DFT results

PBE+U run on Mn₂K₂O₃F₂ (C2/m, monoclinic) finished: calculated gap between filled and empty bands at the mesh's k-points, which can be wider than the band gap (0 if under 0.1 eV) = 0.00 eV
PBE run on Y3Ni2GeSi (Pbcm) finished: calculated gap between filled and empty bands at the mesh's k-points, which can be wider than the band gap (0 if under 0.1 eV) = 0.00 eV